Computed values

Crystal & Symmetry & Method & Remark & Result \\
\hline
trigonal Mo$_3$AlCN & P$\bar{3}$m1 & PET-OMAD-S (machine-learned potential) & doubtful: it relaxed to a cell whose proportions differ from the given one's by over 8% & cell volume per atom 12.0 Å3/atom \\
monoclinic Cu$_4$ZnAl & C2/m & r2SCAN & doubtful: it relaxed to a cell whose proportions differ from the given one's by over 8% & softest optical mode frequency at q = 0 (negative if unstable) 109.8 cm-1 \\